First-principles data

formula & system & functional & remark & result \\
\hline
Si(110) slab with H atoms on the remaining surface sites & band of the bend of SiH bonded to three Si (mixed with the bend of SiH bonded to Ge and two Si; one mode per cell) at the reacting site before the step SiH2Cl2(g) → SiHCl2* + H* (at two bonded surface atoms (bare Ge and bare Ge)), lateral cell size 1.3 nm² & DFT (PBEsol) & not checked against measurements; rough, from few k-points & integrated IR absorption intensity per cell, summed over both in-plane polarisations 210 km/mol \\
α-cristobalite SiO2(101) with 4.9 single silanols per nm² & band of the bend of CH bonded to two C and Hf (mixed with the C-C stretch of CH bonded to two C and Hf; the highest in wavenumber of 5 such; 2 modes per cell) at the reacting site before the step O-Hf(C5H5)(NMe2)2* → O-HfH(C5H5)(NMe2)* + MeN=CH2 (earlier: HfCp(NMe2)3 binds at O-H and loses NMe2 as HNMe2), 1.6 nm² cell & rev-vdW-DF2 & not checked against measurements & IR band intensity per simulation cell (electric field along the surface normal) 3.4 km/mol \\